1. Cr3PtN (#221), ferromagnetic: rSCAN density of electronic states g(E) within roughly 0.4 eV on either side of the Fermi level 0.874 states/eV per atom, degree of spin polarisation around E_F 55.79 %, maximum spin magnetic moment on a single atom 2.071 μB
2. HfTaNbZrO8 (#35): BLYP (remark: doubtful) density of electronic states g(E) within roughly 0.4 eV on either side of the Fermi level 0.507 states/eV per atom
3. HfTaVC3 (#15): WC density of electronic states g(E) within roughly 0.4 eV on either side of the Fermi level 0.421 states/eV per atom
4. Nb3VO8 (P2/m), -3% biaxial strain in the (001) plane: PBE density of electronic states g(E) within roughly 0.4 eV on either side of the Fermi level 0.445 states/eV per atom, degree of spin polarisation around E_F 34.18 %, maximum spin magnetic moment on a single atom 1.703 μB, E_strain 16.31 meV/atom, ⟨σ_∥⟩ (tension positive) -7.370 GPa